Crystal; Space group; Case; experimental value; Method; Result
Nb₃Sb₂Te₅; I4̄3m, #217; -; -; r²SCAN+rVV10; magnetic moment per atom 0.00 μ_B/atom
wadeite-type Rb₂SnSi₃O₉; -; -; -; r2SCAN; "shear modulus G 50 GPa; Young's modulus 124 GPa"
aluminum oxide Al₁₃O₂₀; C2/m, #12; temperature: 1600; -; PET-OMat; maximum minus minimum axial CTE (300–1600 K, uMLIP MD) 4.7 ×10⁻⁶ K⁻¹
rock-salt VC; -; nonmagnetic calculation; VC (NaCl type, Fm-3m): formation enthalpy -102 kJ/mol (298 K); r2SCAN; E_form -0.54 eV per atom